First-principles data

lead tin oxide (PbSnO2), 2D sheet, uniaxial strain ε_yy = +0.5%, y in-plane and ⊥ shortest lattice vector by PBE -> energy relative to the unstrained cell 0.022 meV/atom, uniaxial stress, positive in tension 0.057 N/m